First-principles data

r²SCAN+rVV10 gives the band of the C-C stretch of CH3 bonded to C (mixed with the N-C stretch of CH3 bonded to N; one mode per cell) at the reacting site after the step O-H* + Hf(NEtMe)4 → O-Hf(NEtMe)3* + HNEtMe on amorphous SiO2 surface with 4.1 OH groups per nm² (cell area 1.5 nm²) (remark: one small patch, and a learned potential made the glass; the product may have lower forms) a ⟨d⟩ of the stretching bonds of 1.518 Å, an axial component of the bond's Cartesian interatomic force constant of 19.2 eV/Å² and a relative weight of the specified vibration in the band of 34 %.